{"compound": "trigonal BaCu₂GeS₄", "space_group": "No. 152", "method": "vdW-DF2", "formation energy from the elements [eV atom⁻¹]": -0.9}